Computed values

PBE gives Cd substituting for In in InBN2 in P-4m2 (1 in 8) a lattice parameter along the a axis of 2.921 Å, a c of 4.759 Å, an average distance from the impurity site to the 4 nearest atoms of 2.199 Å and a ΔV_atom/V_atom of -0.332 %.